First-principles data

clean Cu(110) vs. amorphous HfO2 with 6.7 OH/nm², initial uptake of tetrakis(dimethylamido)hafnium after the inhibitor butanethiol (100 Pa; a layer with a one-molecule gap in each cell wherever it stays), precursor at 10 Pa by transition-state theory on r²SCAN+rVV10 (no better than guessing on published processes) (remark: this method missed its lab check on sticking probabilities; first steps on ideal surfaces, not a film's selectivity; one patch of a glass that a learned potential made; this approach missed its lab check on selectivity; uptake on Cu(110) is rough; uptake on HfO2 is rough) → log10[uptake rate on Cu(110) / uptake rate on HfO2] at 150 °C -24.3, log10[uptake rate on Cu(110) / uptake rate on HfO2] at 250 °C -21.2